Computed values

Within scalar-relativistic r2SCAN, an isolated pair of neutral Ag and Os atoms (lowest electronic state found, the interaction energy over the bare nuclei's repulsion) (remark: not checked against measurements; lacks spin-orbit coupling, which matters here) is found to have a V(r)/[Z₁Z₂e²/(4πε₀r)] at a separation of 1.1 Å of 0.00346, a V(r)/[Z₁Z₂e²/(4πε₀r)] at a separation of 1.2 Å of 0.00239, a V(r)/[Z₁Z₂e²/(4πε₀r)] at a separation of 1.3 Å of 0.00166, a V(r)/[Z₁Z₂e²/(4πε₀r)] at a separation of 1.4 Å of 0.00114, a V(r)/[Z₁Z₂e²/(4πε₀r)] at a separation of 1.5 Å of 0.000784 and a V(r)/[Z₁Z₂e²/(4πε₀r)] at a separation of 1.6 Å of 0.000536.